Computed values

* bare Al(111), ordered monolayer of the phosphonic acid C11H25O3P (R-PO(OH)2 → RPO3H* + ½ H2, R = undecyl), 4.15 molecules per nm², 2 per cell: optB88-vdW on rev-vdW-DF2 geometries (remark: not checked against measurements; a thicker slab binds a little more weakly) reaction energy per molecule relative to the uncoated surface and gas-phase molecules (negative = favorable) -3.89 eV
* pristine Au(111), ordered monolayer of the alkyne C6H10 (R-C≡CH → RCC* + ½ H2, R = butyl), areal density 5.49 nm⁻², 2-molecule supercell: BEEF-vdW on rev-vdW-DF2 geometries (remark: not checked against measurements; without the herringbone reconstruction) reaction energy per molecule relative to the uncoated surface and gas-phase molecules (negative = favorable) 0.48 eV, substrate work function before coating 5.37 eV
* clean wurtzite ZnO(10-10), ordered monolayer of the sulfonic acid C8H18O3S (R-SO3H → RSO3* + H*, R = octyl, H* on a surface anion), areal density 2.39 nm⁻², 2-molecule supercell: optB88-vdW on rev-vdW-DF2 geometries (remark: not checked against measurements) reaction energy per molecule relative to the uncoated surface and gas-phase molecules (negative = favorable) -3.61 eV
* bare Rh(111), ordered monolayer of the sulfonic acid C18H38O3S (R-SO3H → RSO3* + ½ H2, R = octadecyl), 4.02 molecules per nm², 1 per cell: optB88-vdW on rev-vdW-DF2 geometries (remark: not checked against measurements) reaction energy per molecule relative to the uncoated surface and gas-phase molecules (negative = favorable) -3.32 eV
* bare m-ZrO2(001) surface, ordered monolayer of the amine C4H11N (R-NH2 → RNH2*, R = butyl), areal density 2.48 nm⁻², 2-molecule supercell: r2SCAN+rVV10 on rev-vdW-DF2 geometries (remark: not checked against measurements; the surface may rebuild to a lower form; includes a rearrangement of the surface) reaction energy per molecule relative to the uncoated surface and gas-phase molecules (negative = favorable) -2.01 eV
* adsorbate-free NiAl(110), ordered monolayer of the carboxylic acid C12H24O2 (R-COOH → RCOO* + ½ H2, R = undecyl), areal density 3.46 nm⁻², 2-molecule supercell: optB88-vdW on rev-vdW-DF2 geometries (remark: not checked against measurements) reaction energy per molecule relative to the uncoated surface and gas-phase molecules (negative = favorable) -2.78 eV
* adsorbate-free RuAl(110), ordered monolayer of the phosphonic acid C6H6F9O3P (R-PO(OH)2 → RPO3H* + ½ H2, R = 1H,1H,2H,2H-perfluorohexyl), areal density 2.28 nm⁻², 2-molecule supercell: optB88-vdW on rev-vdW-DF2 geometries (remark: not checked against measurements; r2SCAN+rVV10's magnetism here may be an artefact) reaction energy per molecule relative to the uncoated surface and gas-phase molecules (negative = favorable) -2.65 eV
* bare RuO2(110), ordered monolayer of the sulfonic acid C4H10O3S (R-SO3H → RSO3* + H*, R = butyl, H* on a surface anion), 5.1 molecules per nm², 2 per cell: optB88-vdW on rev-vdW-DF2 geometries (remark: not checked against measurements; r2SCAN+rVV10's magnetism here may be an artefact; not every molecule is bonded to the surface; without spin, though the layer may be magnetic) reaction energy per molecule relative to the uncoated surface and gas-phase molecules (negative = favorable) -2.39 eV
* bare Ag(111), ordered monolayer of the alkyne C6H10 (R-C≡CH → RCC* + ½ H2, R = butyl), 5.56 molecules per nm², 2 per cell: BEEF-vdW on rev-vdW-DF2 geometries (remark: not checked against measurements) reaction energy per molecule relative to the uncoated surface and gas-phase molecules (negative = favorable) 0.06 eV, substrate work function before coating 4.65 eV